Computed values

Calculations on orthorhombic Al2Si2O7 in Fdd2 with DFT-HSE06 yield a calculated smallest direct band-gap energy Eg,dir of 7.01 eV, a density of 3.24 g/cm3 and a formation energy ΔEcp relative to the most competing phases of 61 meV/atom. Experimentally, Al2Si2O7 (metakaolinite) has a density of 2.6 g/cm³ (298 K).